Simulation summary

Task: estimate the DFT-r2SCAN result for Ti as a dilute alloying solute in CoRu in Pmma.
Answer: dissolution energy of titanium -1.37 eV, solution enthalpy ΔH<sub>sol</sub> of Ti at the solid solubility limit 0.31 eV and relaxation volume of the Ti solute 1.3 Å3

Q: What does DFT-r2SCAN give for Ti as a dilute alloying solute in FeIr<sub>2</sub> in Immm?
A: The dissolution energy of titanium is -2.14 eV, the solution enthalpy ΔH<sub>sol</sub> of Ti at the solid solubility limit is 0.94 eV and the relaxation volume of the Ti solute is 1.1 Å3.

Q: What does DFT-r2SCAN give for Ti as a dilute alloying solute in Co<sub>4</sub>Fe<sub>5</sub> in I4/mmm?
A: The dissolution energy of titanium is -0.30 eV, the solution enthalpy ΔH<sub>sol</sub> of Ti at the solid solubility limit is 0.19 eV and the relaxation volume of the Ti solute is 4.1 Å3.